First-principles data

| Compound | Symmetry | Method | Nearest neighbours (Ga–F) [Å] | Nearest neighbours (Li–F) [Å] | Nearest neighbours (Co–F) [Å] |
|---|---|---|---|---|---|
| LiCoGaF6 | P42nm | r²SCAN+U | 1.90 | 2.01 | 2.02 |